Computed values

crystal	space group	case	functional	remark	energy of substitution [eV]
Ti2TaMoAl8	#25	Hg substituting for Al (site 3 of 8), 1 out of 16	BEEF-vdW	doubtful: it includes the strain energy of another functional's geometry	1.9